Calculated properties

carbon oxysulfide (space group R3m), at 1.5 GPa
functional: N12
calculated direct gap Eg,dir: 4.861 eV

HfRu2Cd (space group P4/mmm)
functional: DFT-PBEsol
intraband plasma energy for polarisation parallel to the basal plane: 4.548 eV
c-axis Drude plasma frequency: 5.058 eV
ρ × λ (directional average): 9.160 10⁻¹⁶ Ω m²
basal-plane ρλ: 9.299 10⁻¹⁶ Ω m²
(ρλ)_c: 8.894 10⁻¹⁶ Ω m²
νH: 0.322

Mg4Bi2AsPO12 (space group Amm2)
functional: DFT-HSE06
calculated electronic band gap: 4.95 eV

LuPtGe3 (space group I4mm)
functional: DFT-PBEsol
(ρλ)_c: 30.19 10⁻¹⁶ Ω m²